DFT results

interstitial C at the asymmetric 35.4° grain boundary (1 -4 1)/(-11 -4 5) (Σ27) in bcc W, site ranked 26 of 77 from the most stable by a learned potential, 0.78 solute atoms per nm² by PBEsol + Landauer transport (remark: the same calculation in r2SCAN missed its lab check on pure metals' clean boundaries) -> solute-induced increase in specific grain boundary resistance 0.082 fΩ m², Sharvin-corrected specific resistance 1.45 fΩ m², mean reflection coefficient for electrons arriving from the (1 -4 1) grain 58.0 %, mean reflection coefficient for electrons arriving from the (-11 -4 5) grain 57.2 %, G/A (Landauer) 0.3980 ×10¹⁵ S/m²